compound	case	functional	remark	defect level (+2/+1) above E_V of 4H-SiC [eV]	defect level (+1/0) above E_V of 4H-SiC [eV]
substitutional S at the C site near the interface between SiO2 and the polar faces of 4H-SiC	1.2 Å into the 4H-SiC from interface 1, the Si face, (0001), of 4H-SiC against SiO2, at a site bonded to 4 Si	HISS	one site in one model; a metastable level in HSE06; the same calculation in HSE06 missed its lab check	2.95	3.00